Computed values

Ti4Mo2C3S3 (space group C2/c) / r2SCAN meta-GGA / minimum titanium–carbon bond distance d_min 2.13 Å / minimum molybdenum–carbon bond distance d_min 2.14 Å / minimum titanium–sulfur bond distance d_min 2.50 Å
IrScSb (space group Pnma, #62) / r2SCAN meta-GGA / minimum iridium–antimony bond distance d_min 2.60 Å / minimum scandium–iridium bond distance d_min 2.86 Å
Ga2ZnRu4Sc (space group P4/mmm, #123) / r2SCAN meta-GGA / minimum ruthenium–gallium bond distance d_min 2.59 Å / minimum ruthenium–zinc bond distance d_min 2.59 Å / minimum scandium–ruthenium bond distance d_min 2.69 Å
VS4I (space group P-1) / r2SCAN+rVV10 / smallest sulfur–sulfur separation d_min 2.04 Å / minimum vanadium–sulfur bond distance d_min 2.39 Å / smallest iodine–iodine separation d_min 3.07 Å
NbFe2Se3 (space group P21/m, #11) / r2SCAN+rVV10 / smallest iron–iron separation d_min 2.38 Å / minimum iron–selenium bond distance d_min 2.44 Å / minimum niobium–selenium bond distance d_min 2.54 Å
Cu4Gd4Cs2S9 (space group C2/m, #12) / r2SCAN meta-GGA / minimum copper–sulfur bond distance d_min 2.27 Å / minimum gadolinium–sulfur bond distance d_min 2.73 Å / minimum cesium–sulfur bond distance d_min 3.35 Å
CuPd14Cr (space group P4/mmm, #123) / r2SCAN meta-GGA / minimum chromium–palladium bond distance d_min 2.71 Å / minimum palladium–copper bond distance d_min 2.71 Å / smallest palladium–palladium separation d_min 2.71 Å
C24H34O6 (space group C2) / r2SCAN+rVV10 / minimum carbon–hydrogen bond distance d_min 1.08 Å / minimum carbon–oxygen bond distance d_min 1.36 Å / smallest carbon–carbon separation d_min 1.39 Å
Cu3Te2 (space group P-421m, #113) / r2SCAN meta-GGA / minimum copper–tellurium bond distance d_min 2.59 Å
YLaSe3 (space group Pmmn, #59) / r2SCAN+rVV10 / minimum yttrium–selenium bond distance d_min 2.87 Å / minimum lanthanum–selenium bond distance d_min 2.92 Å
Fe10Er9Ge10 (space group Immm, #71) / r2SCAN meta-GGA / smallest iron–iron separation d_min 2.48 Å / minimum iron–germanium bond distance d_min 2.49 Å / smallest germanium–germanium separation d_min 2.70 Å / minimum erbium–germanium bond distance d_min 2.80 Å
U3PbRb2O12 (space group R-3m, #166) / r2SCAN meta-GGA / minimum uranium–oxygen bond distance d_min 2.00 Å / minimum lead–oxygen bond distance d_min 2.16 Å / minimum rubidium–oxygen bond distance d_min 3.43 Å
Ga3ZnMg3 (space group C2/m, #12) / r2SCAN meta-GGA / minimum zinc–gallium bond distance d_min 2.48 Å / smallest gallium–gallium separation d_min 2.52 Å / minimum magnesium–gallium bond distance d_min 2.75 Å / minimum magnesium–zinc bond distance d_min 2.85 Å
BaLa2Mg9 (space group R-3m) / r2SCAN meta-GGA / smallest magnesium–magnesium separation d_min 3.11 Å / minimum lanthanum–magnesium bond distance d_min 3.57 Å / minimum barium–magnesium bond distance d_min 3.61 Å
CaBr2·2H2O (space group C2/m, #12) / r2SCAN+rVV10 / minimum oxygen–hydrogen bond distance d_min 0.97 Å / minimum calcium–oxygen bond distance d_min 2.30 Å / minimum hydrogen–bromine bond distance d_min 2.37 Å
Sr2Sb2O2Se3 (space group C2/m, #12) / r2SCAN meta-GGA / minimum antimony–oxygen bond distance d_min 1.96 Å / minimum strontium–oxygen bond distance d_min 2.48 Å / minimum antimony–selenium bond distance d_min 2.83 Å
Fe12Sc (space group I4/mmm, #139) / r2SCAN meta-GGA / smallest iron–iron separation d_min 2.38 Å / minimum scandium–iron bond distance d_min 2.98 Å
Np2PaRb3Te6 (space group C2/m, #12) / r2SCAN+rVV10 / minimum protactinium–tellurium bond distance d_min 3.15 Å / minimum neptunium–tellurium bond distance d_min 3.18 Å / minimum rubidium–tellurium bond distance d_min 3.61 Å
ScRbCs2F6 (space group I4/m, #87) / r2SCAN meta-GGA / minimum scandium–fluorine bond distance d_min 2.02 Å / minimum rubidium–fluorine bond distance d_min 2.69 Å / minimum cesium–fluorine bond distance d_min 3.11 Å
C6H4ClN3O5 (space group P21/c, #14) / r2SCAN+rVV10 / minimum carbon–hydrogen bond distance d_min 1.08 Å / minimum oxygen–nitrogen bond distance d_min 1.22 Å / minimum carbon–nitrogen bond distance d_min 1.30 Å / minimum carbon–oxygen bond distance d_min 1.32 Å / smallest carbon–carbon separation d_min 1.38 Å / minimum carbon–chlorine bond distance d_min 1.72 Å
VRuAgO6 (space group C2/c, #15) / r2SCAN meta-GGA / minimum vanadium–oxygen bond distance d_min 1.84 Å / minimum ruthenium–oxygen bond distance d_min 1.91 Å / minimum silver–oxygen bond distance d_min 2.17 Å
Ta2CAs (space group R3m, #160) / r2SCAN meta-GGA / minimum tantalum–carbon bond distance d_min 2.21 Å / minimum tantalum–arsenic bond distance d_min 2.65 Å
Cr2ThSi2 (space group I4/mmm, #139) / r2SCAN meta-GGA / smallest silicon–silicon separation d_min 2.42 Å / minimum chromium–silicon bond distance d_min 2.50 Å / minimum thorium–silicon bond distance d_min 3.17 Å
ScNiLaS3 (space group P21/m, #11) / r2SCAN meta-GGA / minimum nickel–sulfur bond distance d_min 2.25 Å / minimum scandium–sulfur bond distance d_min 2.50 Å / minimum lanthanum–sulfur bond distance d_min 2.92 Å